First-principles data

LuTi3Nb2Mn12 (No. 8)
functional: DFT (r2SCAN)
K_0: 74 GPa

RhVOF4 (Pc)
functional: r²SCAN+U
remark: the magnetic order is undecided
total magnetic moment per atom: 0.29 Bohr magnetons per atom

ThFe2SiC (No. 63)
functional: DFT (r2SCAN)
K_0: 145 GPa

Au2SnO4 (No. 2)
functional: r²SCAN+rVV10
cell volume per atom: 13.2 Å3/atom

Zr3Pt2 (No. 139)
functional: DFT (r2SCAN)
calculated band gap E_g: 0.00 eV

ZrFeCo4Al2 (112) surface (No. 123)
functional: DFT (r2SCAN)
workfunction: 4.37 eV

Zr2Zn2Sn (No. 194)
functional: DFT (r2SCAN)
ΔE_f: -0.30 eV/atom

MnSnVO6 (No. 14)
functional: r²SCAN+U+rVV10
remark: the magnetic order is undecided
max. atomic moment: 3.32 Bohr magnetons
saturation magnetisation μ_0M_s: 0.44 T
energy gain of the FM state over the most stable alternative spin configuration: 0.0 meV per magnetic atom

CuGa2VN4 (No. 7)
functional: DFT (r2SCAN)
ρ_calc: 5.73 g/cm³
formation energy with respect to competing phases: 157 meV/atom
energy of cohesion: 4.68 eV/atom

C11b FeAl2, nonmagnetic calculation
functional: DFT (r2SCAN)
calculated band gap E_g: 0.34 eV

La5Cr5O14 (C2/c)
functional: r²SCAN+U
ΔE_f: -3.10 eV/atom

NiPd2O5 (No. 63)
functional: r²SCAN+U
total magnetic moment per atom: 0.00 Bohr magnetons per atom

Cu3Mg2GaO8 (No. 212)
functional: DFT (r2SCAN)
K_0: 175 GPa

AgAu2O4 (No. 65)
functional: DFT (r2SCAN)
total magnetic moment per atom: 0.00 Bohr magnetons per atom

scandium oxide (No. 51)
functional: DFT (r2SCAN)
ΔE_f: -3.74 eV/atom
experiment: Sc2O3 (cubic, Ia-3): formation enthalpy -3.957 eV/atom

Rh4TcO8 (No. 166)
functional: DFT (r2SCAN)
ΔE_f: -0.81 eV/atom

Mn20Al3C6 (No. 225)
functional: DFT (r2SCAN)
cell volume per atom: 10.7 Å3/atom

PbCuO2 (No. 164)
functional: r²SCAN+U+rVV10
max. atomic moment: 0.63 Bohr magnetons
saturation magnetisation μ_0M_s: 0.00 T
energy gain of the FM state over the most stable alternative spin configuration: -31 meV per magnetic atom

Ca3CrO4 (No. 47)
functional: DFT (r2SCAN)
cell volume per atom: 13.1 Å3/atom

Ru2WO6 (No. 113), double counting: fixed, bands: r2scan, kelvin: 600
functional: r²SCAN+DMFT at 600 K with a fixed double counting, paramagnetic
gap in the paramagnetic DMFT spectral function: 0.0 eV
largest persistent on-site moment along one axis in the paramagnetic DMFT solution: 0.60 Bohr magnetons
largest instantaneous local magnetic moment along one axis from DMFT: 1.44 Bohr magnetons

Ni2Pd5Cu4Au (No. 51)
functional: DFT (r2SCAN)
G-modulus: 43 GPa
elastic modulus: 119 GPa

LiCa2NiN2 (P42/mnm)
functional: DFT (r2SCAN)
ΔE_f: -0.76 eV/atom

BaMoAgP3 (P2)
functional: DFT (r2SCAN)
cell volume per atom: 21.3 Å3/atom

CeSiC2 (I-42d), (100) surface
functional: DFT (r2SCAN)
surface formation energy: 1.40 J m⁻²